We ran HSE06 on r2SCAN geometries on a Zn atom (bonded to 4 O; 2.41 Å from the defect) at an O vacancy holding two H (charge +2; as one H on metal and a hydroxyl; the missing O was bonded to 3 In; nearest metals In at 2.1 Å, In at 2.2 Å, In at 2.9 Å, Zn at 3.5 Å and In at 3.6 Å) in amorphous indium zinc oxide with an atomic In:Zn ratio of 1:5 (remark: such values missed their lab check; a learned potential made the glass) and found that its ⁶⁷Zn quadrupole coupling C_Q (eQV_zz/h) is -16.9 MHz.